DFT results

wurtzite GaN with Zn on 8.33% of the cation sites and Ti on 8.33% of the cation sites, (0001) film at 0% biaxial strain, one quasi-random Ga40Zn4Ti4N48 cell | r2SCAN+rVV10 | ū (cell-averaged internal parameter): 0.3782
wurtzite GaN co-doped with Be (25% of cation sites) and Hf (25% of cation sites), fully relaxed Ga24Be12Hf12N48 supercell, one special quasi-random structure | r2SCAN+rVV10 | ū (cell-averaged internal parameter): 0.3968